Crystal; Case; Method; Remark; ⁷¹Ga quadrupolar coupling constant C_Q [MHz]
low-density a-InGaZnO4 (ρ = 4.75 g/cm³); "Ga atom (bonded to 4 O; 3.09 Å from the defect) at interstitial H (charge -1; as a hydroxyl; nearest metals Ga at 2.3 Å, Zn at 2.4 Å, In at 2.6 Å, Zn at 2.9 Å and In at 3.0 Å)"; LAK on r2SCAN geometries; "such values missed their lab check; a learned potential made the glass; metals trap two of the electrons, and in HSE06 such forms are almost never as stable as charge +1; the sign means little, as η is near 1"; 14.0